{"formula": "MgSi2C2", "sg": "P63/mmc", "xc": "hybrid DFT (HSE06)", "calculated direct gap Eg^dir [eV]": 3.47, "ρ [g/cm³]": 3.10, "decomposition energy ΔEd (compound minus competing phases) [meV/atom]": 97}